Computed values

* TaMoSn2S8 (Pmm2), -0.5% biaxial strain in the (010) plane: r2SCAN+D3(BJ) density of states within about 0.4 eV of the Fermi energy 0.323 states/eV per atom, strain energy per atom 0.643 meV atom⁻¹, average in-plane stress (tensile positive) -0.932 GPa